Calculated properties

crystal; space group; system; theory; remark; result
a single Mo adatom on two layers of pseudomorphic Rh on Cu(111); -; -; r²SCAN+rVV10; "the adatom is metastable, as it's lower once it enters or rearranges the surface; the adatom is partly embedded, or the surface buckles under it; probably depends on the cell's size; the slab's magnetism may be an artefact; the added element's arrangement is assumed"; energy change on exchange with a surface atom -0.565 eV
rhombohedral InGaZnO4 (R3m) with Tl substituting for 11.1% of the Zn (1.4×10²¹ dopants per cm³); -; layered Ga/Zn ordering, periodically repeated neutral impurities, r2SCAN lattice of the pure host crystal, spin-orbit coupling not included; HSE06 on r²SCAN geometries; this method missed its lab check; "rise of the absorption edge (undoped host with as many electrons in rigid bands) 1.341 eV; optical effective mass (undoped host with as many electrons in rigid bands) 0.455 m_e; unscreened plasma energy (undoped host with as many electrons in rigid bands) 2.03 eV"
aqueous cleavage of the Ti-N bond of Ti(OOH)(OH)2-NHTi(OH)3 (a cluster model of titanium nitride in peroxide) by acid hydrolysis with H3O⁺; -; 3 additional explicit water molecules, 1 M etchant, hydrolysis; ωB97M-V/SMD//B3LYP-D4; "this method missed its lab check; the metal has fewer neighbors than in many solids, so may react far more easily than its film; the metal may hold too few waters; ωB97M-V's barriers on metals are below measured ones; forms with a further bridge, which can be much lower, were left out"; "Gibbs energy barrier at 25 °C (largest rise from the reactants or any minimum reached first) 23.5 kJ/mol; log10 of the Eyring rate per bond in s⁻¹ (25 °C, 1 mol/L of etchant) 8.7"
As-doped ZnSe (F-43m, 3.4×10²⁰ cm⁻³, 1.56% of Se sites substituted); -; neutral dopants arranged periodically, fixed undoped r2SCAN cell, without spin-orbit interaction; TASK on r²SCAN geometries; "not checked against measurements; its carriers are neither clearly free nor bound"; "magnetic moment per dopant 0.47 μB; magnetic moment on As 0.08 μB; magnetic moment on As's neighbors 0.04 μB"
monoclinic hafnium(IV) oxide; -; carbon on the oxygen site adjacent to interstitial copper, charge 0, spin 1/2, on the O site with 4 Hf at a mean 2.20 Å, about C1 symmetry, nucleus: Cu with 1 C at 1.87 Å, 2 O at 1.91 to 1.98 Å and 3 Hf at 2.59 to 2.72 Å, part of the defect, 1.87 Å from the atom with the most spin; r²SCAN on HSE06 geometries; -; net spin on the atom (in its Voronoi cell) 0.117 electrons
CCHCHCCHC* dissociation into CCHCHC* and CHC* on the Al/Ru-terminated RuAl(110) surface; -; -; rev-vdW-DF2; -; "C-C distance in the transition state (breaking bond) 1.95 Å; magnitude of the transition state's imaginary frequency (rigid slab) 427 cm-1; net Bader charge on the adsorbate in the transition state -2.38 e; zero-point correction to the forward barrier -0.09 eV"
formation of [Co(C9H6NO)(H2O)4]⁺ from [Co(H2O)6]²⁺ and C9H6NO⁻ with release of 2 H2O in aqueous solution; -; ligand, in any protonation state: 8-hydroxyquinolinate; ωB97M-V/SMD//B3LYP-D4 with no outer waters; "this method missed its lab check; the method's mean absolute error on like measurements is 9.3 log units"; "log10 of the binding constant at 25 °C 16.7; standard Gibbs energy of reaction at 25 °C -95.6 kJ/mol"
elemental rhodium (Rh); Fm-3m; H-N interstitial pair, 108-site cell, pair separation 2.80 Å, 2 common host neighbours, H with 6 and N with 6 Rh neighbours; r2SCAN meta-GGA; not checked against measurements; binding energy (positive if they attract) -0.032 eV
bare rutile GeO2(110); -; ordered monolayer of the amine C10H6F17N (R-NH2 → RNH2*, R = 1H,1H,2H,2H-perfluorodecyl), packing density 2.8 molecules/nm², 1 per supercell; optB88-vdW on rev-vdW-DF2 geometries; "this kind of calculation missed its lab check; sensitive to the slab's thickness; such changes were mostly too negative"; change in work function on coating (the step in the vacuum level, with no band bending) -1.38 eV
amorphous In2O3; -; "In atom (bonded to 5 O; to 6 O without the defect; 2.54 Å from the defect) at an O vacancy (charge 0; the missing O was bonded to 4 In; nearest metals In at 2.0 Å, In at 2.2 Å, In at 2.5 Å, In at 2.5 Å and In at 3.4 Å)"; LAK on r²SCAN geometries; "such values missed their lab check, which had only other elements; a learned potential made the glass; it may ionize in a larger cell"; quadrupole coupling C_Q of ¹¹⁵In -304 MHz
orthorhombic Hf0.5Zr0.5O2 sandwiched between two TiN(111) electrodes with 5.6 extra O/nm²; -; "O atom (bonded to 1 Mg at 2.09 Å, 2 Zr at 2.12 to 2.22 Å and 1 Hf at 2.12 Å; bonded to the added Mg; 3.8 Å into the orthorhombic Hf0.5Zr0.5O2 from the electrode's outer plane that the polarization points towards) at Mg on Hf's site (3.0 Å into the orthorhombic Hf0.5Zr0.5O2 from the electrode's outer plane that the polarization points towards) in a stack"; LAK ΔSCF on r²SCAN geometries; "atoms' shifts narrowly missed their lab check; one small model of the interface; the oxide has a head-to-head domain wall; the oxide's binding energies are probably too high"; core-level O 1s binding energy (from the Fermi level, calibrated to one measured line) 531.68 eV
amorphous InGaZnO_x (In/Ga/Zn molar ratio 1/4/1); -; "In atom (bonded to 6 O; 3.44 Å from the defect) at an O vacancy holding one H (charge -1; as H on metal; the missing O was bonded to 3 Ga; nearest metals Ga at 1.7 Å, Ga at 1.7 Å, Ga at 1.7 Å, Ga at 3.5 Å and Ga at 3.7 Å)"; r2SCAN meta-GGA; "not checked against measurements; a learned potential made the glass; metals trap two of the electrons, and in HSE06 such forms are almost never as stable as charge +1; without the cell's charged background, about 0.2 eV higher per unit of positive charge; with the core hole its sign may differ"; "initial-state In 1s binding-energy shift (relative to its element's mean in the defect-free film) -0.41 eV; initial-state In 1s binding-energy shift (relative to the same atom without the defect) -0.07 eV"
the reaction CH2CHCH* → CHCHCH* + H* on Al/Cu-terminated η2-CuAl(001) (axes b < c < a); -; -; harmonic transition-state theory on optB88-vdW//rev-vdW-DF2; the same calculation in rev-vdW-DF2 missed its lab check on barriers; "log10 of the forward rate constant in s⁻¹ (200 °C) 2.3; log10 of the forward rate constant in s⁻¹ (300 °C) 4.2; log10 of the forward rate constant in s⁻¹ (400 °C) 5.4; log10 of the backward rate constant in s⁻¹ (300 °C, per site at unit coverages) 5.7"
regular near-interface Hf-O bond for (100)-oriented orthorhombic Hf0.5Zr0.5O2 on amorphous Al2O3; -; 0.0 Å into the amorphous Al2O3 from interface 1, total charge 0, reaction: among the atoms of Hf-O + H2, a step that breaks Hf-O and H-H and forms Zr-H, Al-H and O-H; RPBE + transition-state theory with a kT/h prefactor; "one path at one site in one model; a more direct path may be much lower; more than one step, with one saddle converged; not checked against measurements"; "log10 of the zero-point-corrected forward rate per second (at 125 °C) -13.2; log10 of the zero-point-corrected forward rate per second (at 400 °C) -2.3; log10 of the zero-point-corrected reverse rate per second (at 125 °C) -2.1; log10 of the zero-point-corrected reverse rate per second (at 400 °C) 4.3"
amorphous indium-gallium oxide (2:1 In:Ga); -; "In atom (bonded to 6 O; 3.63 Å from the defect) at interstitial H (charge +1; as a hydroxyl; nearest metals In at 2.5 Å, In at 2.6 Å, Ga at 2.6 Å, In at 3.0 Å and In at 3.3 Å)"; r2SCAN meta-GGA; "such values missed their lab check, which had only other elements; a learned potential made the glass"; "quadrupole coupling C_Q of ¹¹⁵In -194 MHz; field-gradient asymmetry η 0.26"
elementary step SiH4* → SiH3* + H* on the Pt-precovered (17.7 per nm²) Si-terminated PtSi(011) surface, axes b < a < c; -; surface cell area 1.58 nm²; rev-vdW-DF2; "this method missed its lab check on clean surfaces' barriers; an adsorbed state may be short-lived; it may split as it lands; the saddle has no imaginary mode on a rigid slab"; activation barrier from the adsorbed reactant 0.08 eV
transition state of the gas-phase oxidative addition Cu(acac) + N2H4 → Cu(acac)(NH2)2; -; "singlet path; acac: acetylacetonate"; ωB97X-D3(BJ); spin-contaminated; "N-N distance (breaking bond) 1.91 Å; N-N Mayer bond order (breaking bond) 0.61; Cu-N distance (shorter forming bond) 1.92 Å; Cu-N Mayer bond order (shorter forming bond) 0.61; Cu-N distance (longer forming bond) 1.93 Å; Cu-N Mayer bond order (longer forming bond) 0.60"
boron nitride (BN); F-43m; cobalt on the boron site, charge +1, spin 1/2, about Cs symmetry, nucleus: N with 3 B at 1.52 to 1.57 Å and 1 Co at 1.74 Å, 1.74 Å from the atom with the most spin; r²SCAN on HSE06 geometries; -; "quadrupole coupling eQVzz/h of ¹⁴N -0.73 MHz; net spin on the atom (in its Voronoi cell) 0.104 electrons"
α-cristobalite SiO2(101) slab bearing 4.9 single silanols (≡Si-OH) per square nanometer of surface; -; "band of the Si-O stretch of OH bonded to Si (mixed with the bend of OH bonded to Si; motion of the slab's own bonds; the higher in wavenumber of 2 such; one mode per cell) at the reacting site before the step O-SiMe3* + SiH2Cl2 → O-SiH2Cl* + SiMe3Cl (earlier: SiMe3(NMe2) binds at O-H and loses NMe2 as HNMe2), cell area 1.6 nm²"; DFT (PBEsol); not checked against measurements; infrared intensity (per cell, field normal to the surface) 0.0 km/mol
amorphous gallium-zinc oxide (1:1 Ga:Zn); -; "Ga atom (bonded to 4 O; 3.41 Å from the defect) at interstitial H (charge -1; as H on metal; nearest metals Zn at 1.6 Å, Zn at 1.6 Å, Ga at 2.7 Å, Ga at 3.0 Å and Ga at 3.4 Å)"; r2SCAN meta-GGA; "not checked against measurements; a learned potential made the glass; usually not the lowest form at this charge; includes a lasting rearrangement of the glass; without the cell's charged background, about 0.2 eV higher per unit of positive charge; with the core hole its sign may differ"; "initial-state Ga 1s binding-energy shift (relative to its element's mean in the defect-free film) -0.04 eV; initial-state Ga 1s binding-energy shift (relative to the same atom without the defect) 0.19 eV"
amorphous indium-zinc oxide (5:1 In:Zn); -; O atom (bonded to 4 In at 2.09 to 2.26 Å), pristine, quenched model 5; LAK on r²SCAN geometries; "such values missed their lab check; a learned potential made the glass; the sign means little, as η is near 1"; quadrupole coupling C_Q of ¹⁷O -1.71 MHz
SiH3Cl(ads) → SiH3(ads) + Cl(ads) over EtCp-precovered (1.9 per nm²) Co/Si-terminated CoSi(100); -; surface cell area 1.56 nm²; optB88-vdW//rev-vdW-DF2; "not checked against measurements; it may split as it lands"; reaction energy (each species adsorbed separately) -0.17 eV
IGZO (ZnInGaO4); R3m; cobalt on the indium site, ordered configuration, +1 charge state, spin moment 1 μ_B; PBEsol (partly with r²SCAN force constants) + T-matrix; "not checked against measurements; the defect's scattering is probably a little low; a charged defect's resonance can depend on the cell's size; leaves out scattering by the defect's spin or reorientation; the change in the bonds probably reaches beyond the atoms calculated; the real, disordered material conducts heat much less well; sensitive to a small gap between the defect's levels"; lowest resonant phonon-scattering frequency (sharp or broad, from the scattering phase shifts) 2.5 THz
In at the Σ5 symmetric tilt grain boundary on the (310) plane with [001] tilt axis in fcc Ir; -; most stable solute configuration, Γ = 1/0.94 atoms/nm²; r2SCAN meta-GGA; -; "shortest In-Ir distance from the solute 2.75 Å; Bader charge of the In solute 1.03 e; Voronoi volume of the In solute 17.9 Å³"
the reaction ZrCl2* + H* → ZrCl* + HCl* on Al-terminated D023-ZrAl3(110); -; -; harmonic transition-state theory on rev-vdW-DF2; "this method missed its lab check on barriers; a lower minimum lies just before the saddle"; "log10 of the forward rate constant in s⁻¹ (200 °C, per site at unit coverages) -7.5; log10 of the forward rate constant in s⁻¹ (300 °C, per site at unit coverages) -3.8; log10 of the forward rate constant in s⁻¹ (400 °C, per site at unit coverages) -1.2"
fluorinated (-111) facet of m-HfO2 carrying 18.3 F per square nanometre; -; "reaction Hf* + F* + Hacac(g) → Hf(acac)* + HF(g) at a top Hf atom (originally bonded to 6 F; already out on the surface, 6.3 Å from its lattice site), for a reconstructed variant of the surface, lateral cell area 1.31 nm²"; r²SCAN+rVV10; "not checked against measurements; the surface has many rebuilt forms, and lower ones may exist; the surface is metastable, as it has a lower form"; reaction energy of the ligand's uptake -1.07 eV
gaseous Y(iPr-fmd)3; -; name: tris(N,N'-diisopropylformamidinato)yttrium; ωB97M-V//ωB97X-D3(BJ); -; change in the cation's energy on relaxing from the neutral's geometry -0.41 eV
Si0.5Ge0.5 (100) (2×1) dimer-reconstructed surface, one H per dimer atom, with 6.5 extra O/nm²; -; recoil ejection of SiO from the surface, one trajectory at a recoil energy of 17.73 eV, collective outward-normal kick to SiO including bridging ligands, 1 Si-Ge, 2 Si-O and 1 O-Si surface bonds, Si 2.45 Å below the highest atom, 1.22 nm² cell, 0 K; r²SCAN molecular dynamics; -; "force pulling the SiO back (at 6.22 fs) 8.20 eV/Å; force pulling the SiO back (at 13.17 fs) 8.42 eV/Å; force pulling the SiO back (at 21.6 fs) 6.47 eV/Å; force pulling the SiO back (at 32.1 fs) 4.22 eV/Å; force pulling the SiO back (at 44.1 fs) 2.11 eV/Å; force pulling the SiO back (at 61.56 fs) 1.28 eV/Å"
sphalerite (zinc monosulfide); -; germanium on the zinc site; DD-RSH-CAM; a charge may not be stable; "transition level above valence band (+2/+1) 2.18 eV; transition level below conduction band (+2/+1) 1.91 eV; transition level above valence band (+1/0) 2.24 eV; transition level below conduction band (+1/0) 1.85 eV; transition level above valence band (0/-1) 4.03 eV; transition level below conduction band (0/-1) 0.06 eV"
3C-carborundum; F-43m; platinum on the silicon site, 3C polytype, charge +1, spin 1/2, about C1 symmetry, nucleus: C with 3 Si at 1.86 to 1.89 Å and 1 Pt at 2.03 Å, 2.03 Å from the atom with the most spin; DD-PBE0 on HSE06 geometries; -; "isotropic ¹³C hyperfine coupling a 25.8 MHz; axial ¹³C hyperfine coupling b (A∥ = a + 2b) 21.2 MHz; net spin on the atom (in its Voronoi cell) 0.214 electrons"
α-Al2O3(0001) (hydroxylated, 15.3 μ-OH/nm²); -; ordered monolayer of the silanetriol C6H3F5O3Si (O-H* + R-Si(OH)3 → O-Si(OH)2R* + H2O, R = pentafluorophenyl); rev-vdW-DF2; "this kind of calculation missed its lab check; the silanes aren't cross-linked"; packing density with the lowest energy per molecule (out of 2.56 and 3.41) 2.56 molecules/nm²
borosilicate glass with four B to 15 Si (modelled as Si30B8O72); -; reaction Si-O + HCl → Si-Cl + H-O of one molecule with one Si-O bond, at one 1.63 Å bond picked for a low product, with the attacked Si bonded to 4 O, and the leaving O to 1 B and 1 Si at an angle of 137° to the bond; transition-state theory on r²SCAN+rVV10; "not checked against measurements; the glass is a bond-switching model; rough, as the saddle's unstable mode wasn't resolved; no tunnelling or back reaction"; log10 of the prefactor in s⁻¹ (including the zero-point term, 900 °C) 12.3